* Nb6SnSb [Amm2]: r²SCAN states at the Fermi level 0.54 per eV per atom
* BaIrCuAl5 [Imm2]: r²SCAN states at the Fermi level 0.28 per eV per atom
* Cr2B [I4/mcm]: r²SCAN states at the Fermi level 0.71 per eV per atom
* Zr2SnN [R-3m]: r²SCAN states at the Fermi level 0.45 per eV per atom
* CaY2Zn4Si4 [Immm]: r²SCAN states at the Fermi level 0.32 per eV per atom
* La6RuPt2 [P2_1/c]: r²SCAN states at the Fermi level 1.00 per eV per atom
* Y4SiSeS2 [P2/m]: r²SCAN states at the Fermi level 0.32 per eV per atom
* ZrAuGe2 [P4/nmm]: r²SCAN states at the Fermi level 0.39 per eV per atom
* Ta2WBe2 [P4/mbm]: r²SCAN states at the Fermi level 0.40 per eV per atom
* LaY2Te4 [Cmcm]: r2SCAN+rVV10 states at the Fermi level 0.40 per eV per atom
* Y3InN [P6_3/mmc]: r²SCAN states at the Fermi level 0.31 per eV per atom
* Ba2Au4ZnIn3 [P-4m2]: r²SCAN states at the Fermi level 0.62 per eV per atom